First-principles data

- amorphous InGaZnO4 with a surface OH density of 6.9 nm⁻², reaction O-H* + Sn(OMe)4 → O-Sn(OMe)3* + MeOH (first ligand exchange), 1.16 nm² surface cell: r2SCAN+rVV10 (remark: one patch of a glass that a learned potential made; charges from the smooth valence density) AIM charge of the reacting Sn atom in the transition structure 2.54 e